{"compound": "reaction TiH(N(CH3)2)2Cl* → Ti(N(CH3)2)2Cl* + H* on Al-terminated Al3Ti(110)", "method": "RPBE//rev-vdW-DF2", "activation barrier from the adsorbed reactant [eV]": 0.72}
{"compound": "the reaction CH3CHCH* → CH3CHC* + H* on Co(0001)", "method": "rev-vdW-DF2", "remark": "this method missed its lab check", "activation barrier from the adsorbed reactant [eV]": 0.25}
{"compound": "decomposition of surface-bound Al(C2H5)2(CH3O) to surface-bound Al(C2H5)2 and CH3O on aluminum-terminated Al3Ta(110)", "method": "rev-vdW-DF2", "remark": "this method missed its lab check; the top lies below the separated reactants or products", "activation barrier from the adsorbed reactant [eV]": 0.43, "energy of the transition state relative to the gas-phase reactant [eV]": -1.71}
{"compound": "splitting of chemisorbed SiBr2I into adsorbed SiBrI and a bromine adatom on Si-terminated NbSi2(10-12)", "method": "optB88-vdW//rev-vdW-DF2", "remark": "the same calculation in rev-vdW-DF2 missed its lab check", "activation barrier from the adsorbed reactant [eV]": 0.29}
{"compound": "the reaction AlH(CH3)2Cl* → AlH(CH3)2* + Cl* on Al-terminated θ-CuAl2(001)", "method": "rev-vdW-DF2", "remark": "this method missed its lab check; an adsorbate has partly split", "activation barrier from the adsorbed reactant [eV]": 0.23}
{"compound": "the reaction CH3CNHC* → CH3CNC* + H* on Ru(0001)", "method": "optB88-vdW//rev-vdW-DF2", "remark": "the same calculation in rev-vdW-DF2 missed its lab check", "activation barrier from the adsorbed reactant [eV]": 1.19}
{"compound": "elementary step CNH2* + * → CNH* + H* on tetragonal MoSi2(112) with Si termination", "method": "rev-vdW-DF2", "remark": "this method missed its lab check", "activation barrier from the adsorbed reactant [eV]": 1.22}
{"compound": "CH3CHCH2* → CH3CHCH* + H* on the Mo/N-terminated β-Mo2N(001) surface", "method": "optB88-vdW//rev-vdW-DF2", "remark": "the same calculation in rev-vdW-DF2 missed its lab check", "activation barrier from the adsorbed reactant [eV]": 0.52, "energy of the transition state relative to the gas-phase reactant [eV]": -0.88}
{"compound": "elementary step SiH2(CH3)2* + * → SiH(CH3)2* + H* on Mo(110)", "method": "rev-vdW-DF2", "remark": "this method missed its lab check; it probably has a faster way to split", "activation barrier from the adsorbed reactant [eV]": 0.02, "energy of the transition state relative to the gas-phase reactant [eV]": -2.10}
{"compound": "AlH2(Me-amd)* → AlH2* + Me-amd* over Rh(111)", "system": "Me-amd: N,N'-dimethylacetamidinate", "method": "RPBE//rev-vdW-DF2", "remark": "a bond is so stretched that an adsorbate may be little more than its pieces", "activation barrier from the adsorbed reactant [eV]": 1.50}
{"compound": "the reaction N2* → 2 N* on Al/Ni-terminated NiAl(110)", "method": "r2SCAN+rVV10//rev-vdW-DF2", "remark": "the same calculation in rev-vdW-DF2 missed its lab check", "activation barrier from the adsorbed reactant [eV]": 1.97, "energy of the transition state relative to the gas-phase reactant [eV]": 1.73}
{"compound": "cyclo[CCHCHCHCH](a) → CHCHCHCCH(a) step on a HfN(100) slab with mixed Hf–N termination", "method": "RPBE//rev-vdW-DF2", "remark": "the program warned about an electronic state", "activation barrier from the adsorbed reactant [eV]": 2.01}
{"compound": "elementary step CH3CHO* + * → CH3CO* + H* on W(110)", "method": "RPBE//rev-vdW-DF2", "activation barrier from the adsorbed reactant [eV]": 0.25, "energy of the transition state relative to the gas-phase reactant [eV]": -0.98}
{"compound": "Al(CH2CHCH2)* → Al* + CH2CHCH2* on the Al/Rh-terminated RhAl(110) surface", "method": "RPBE//rev-vdW-DF2", "activation barrier from the adsorbed reactant [eV]": 1.16}
{"compound": "reaction Al(CH3CH(CH3)O)(C2H5)* → Al(CH3CH(CH3)O)* + C2H5* on Al-terminated γ-TiAl(110)", "method": "r2SCAN+rVV10//rev-vdW-DF2", "remark": "the same calculation in rev-vdW-DF2 missed its lab check; the slab's lower magnetic state isn't used; the top lies below the separated reactants or products", "activation barrier from the adsorbed reactant [eV]": 0.90}
{"compound": "elementary step CH3N(CH2)CH3* + * → CH3N(CH)CH3* + H* on Ir(111)", "method": "optB88-vdW//rev-vdW-DF2", "remark": "the same calculation in rev-vdW-DF2 missed its lab check", "activation barrier from the adsorbed reactant [eV]": 0.54}